DFT results

With r²SCAN with HSE06 band edges, we obtain for Pd on Si's site in HfSiO4 (I41/amd) (remark: such peaks were too low in GaN) an emission peak if radiative (hole capture at charge -2) of 2.86 eV. Calculations on the Be_B-Be_B associate in hexagonal boron nitride (at the measured lattice, charge +1, spin 3/2, about C1 symmetry, nucleus: N with 2 B at 1.46 Å and 1 Be at 1.67 Å, 2.55 Å from the atom with the most spin) with PBEsol on HSE06 geometries yield an isotropic ¹⁴N hyperfine coupling a of 6.27 MHz, an axial ¹⁴N hyperfine coupling b (A∥ = a + 2b) of 6.51 MHz, a quadrupole coupling eQVzz/h of ¹⁴N of 2.57 MHz and a net spin on the atom (in its Voronoi cell) of 0.410 electrons.